Simulation summary

DFT (PBEsol) predicts that the (110) surface of TiWGe2Si2 (F222) (4.1 Å film) has an ionization potential (IP) of 4.35 eV.